| formula | space group | functional | remark | result |
|---|---|---|---|---|
| Rh₅TiV₂ | Pbam | r2SCAN meta-GGA | - | mean atomic volume 13.9 Å^3/atom |
| BaTa2N4 | Cc | r2SCAN meta-GGA | - | electric field gradient Vzz at Ba -12.3 ×10²¹ V/m²; quadrupole asymmetry parameter for barium 0.64; size of the Ba NMR quadrupolar coupling CQ 70.0 MHz; maximum barium nuclear quadrupole resonance (NQR) frequency 37.3 MHz |
| TlCaAsCl6 | P312 | r2SCAN+rVV10 | - | mh* (ab plane) 1.2 m₀; hole mass parallel to the c-axis 1.2 m₀ |
| GeMoRu | P6̄m2 | r2SCAN meta-GGA | - | bulk modulus 251 GPa |
| AcO₅TaZn | C2/c | r2SCAN meta-GGA | - | average electron effective mass 1.10 m₀ |
| C₁₃H₁₃BrCuN₂O₂ | P1̄ | r2SCAN+rVV10 | - | electric field gradient Vzz at Cu -4.10 ×10²¹ V/m²; quadrupole asymmetry parameter for copper 0.83; size of the Cu NMR quadrupolar coupling CQ 21.8 MHz; maximum copper nuclear quadrupole resonance (NQR) frequency 12.1 MHz; electric field gradient Vzz at Br 26.6 ×10²¹ V/m²; quadrupole asymmetry parameter for bromine 0.26 |
| BiCdO₆Pu | P3̄1c | r2SCAN+U | - | mean atomic volume 14.6 Å^3/atom |
| AuScSe₂ | R3̄m | r2SCAN+rVV10 | - | per-atom electron population of the occupied Au(5d) states 9.6; mean energy of the filled gold 5d states measured from the valence band edge -2.98 eV; per-atom electron population of the occupied Sc(3d) states 1.6; per-atom electron population of the occupied Se(4p) states 4.7; mean energy of the filled selenium 4p states measured from the valence band edge -2.97 eV |
| InMgNSc₂ | P4/mmm | r2SCAN meta-GGA | metallic, and in good metals electrons carry most of the heat | B/G 1.24; longitudinal sound velocity 6.76 km s⁻¹; S-wave velocity VS 4.21 km s⁻¹; Debye velocity 4.64 km s⁻¹; Debye temperature 535 K; glass limit of κ_lat 1.3 W/(m·K) |
| Ba₂CaMnN₄ | Pbca | r2SCAN meta-GGA | - | μ_0M_s 0.083 T; spin polarization ratio at the Fermi level 100 % |
| MgBeS2 | P-4m2 | r2SCAN meta-GGA | - | mean atomic volume 18.3 Å^3/atom |
| B₂MnO₆Si | R3̄ | r2SCAN+U | - | density of states effective mass for electrons 11 m₀; CB effective density of states at 300 K 9.3e+20 per cm³; energy of the next same-spin conduction band above the lowest conduction band 0.01 eV; hole mass 5.3 m₀; hole density-of-states effective mass 15 m₀; effective DOS Nv (T = 300 K) 1.5e+21 per cm³ |